Calculated properties

compound & space group & method & alloy formation enthalpy from the P2/m parent compounds TaNbO5 and VNbO5 [meV per atom] \\
\hline
monoclinic Nb2VTaO10 & Pm, no. 6 & DFT (PBE) & 2.882 \\